Calculated properties

- InGaAs2 [Pmm2], Cd substituting for In (site 1 of 2), 1 in 6: DFT-r2SCAN calculated gap between filled and empty levels 0.000 eV
- BaInVF6 [P3m1], neutral He interstitial, 27-atom cell: DFT-PBEsol calculated gap between filled and empty levels 0.000 eV
- Cd2Hg2STe3 [Pmm2], neutral Cd vacancy (next to 2 S and 2 Te), 32-atom cell: DFT-PBEsol calculated gap between filled and empty levels 0.000 eV
- Cd3InGaO6 [R3m], N substituting for O (site 5 of 6), 16.7% N: PBE0 calculated gap between filled and empty levels 0.000 eV, net spin moment of the cell 1 μB
- Hf₄S₂Se₅Te [Pm, no. 6], point defect P_Se (site 5 of 5), on 1 of 10 sublattice sites: HSE06+D3(BJ) calculated gap between filled and empty levels 0.000 eV
- K₂RuBr₆ [C2/m, no. 12]: DFT-HSE06 calculated gap between filled and empty levels 1.441 eV, largest spin moment on one atom 1.626 μB
- Fe₄TiSi₃ [P4/mmm, no. 123]: OFR2 calculated gap between filled and empty levels 0.000 eV
- MgCd₅Se₂Te₄ [P3m1, no. 156], point defect Sb_Te (site 3 of 4), on 1 of 12 sublattice sites: DFT-HSE06 calculated gap between filled and empty levels 0.000 eV
- trirutile MgBi₂O₆, point defect Nb_Bi, on 1 of 8 sublattice sites: DFT-PBEsol calculated gap between filled and empty levels 0.000 eV
- Pb₃Sn₂S₅ [C2/m, no. 12], point defect Se_S (next to 6 Pb), on 1 of 15 sublattice sites: DFT-r2SCAN (remark: doubtful: the cells may differ in a second way, such as a distortion that only some of them made, so their differences needn't come from the stated change) calculated gap between filled and empty levels 0.163 eV
- HgZn₃S₃Te [Cm, no. 8], point defect Li_Hg, on 1 of 4 sublattice sites: DD-r2SCANH calculated gap between filled and empty levels 0.000 eV
- CuCd₂GaTe₄ [I4̄2m, no. 121], point defect Al_Cd, on 1 of 8 sublattice sites: vdW-DF2 calculated gap between filled and empty levels 0.000 eV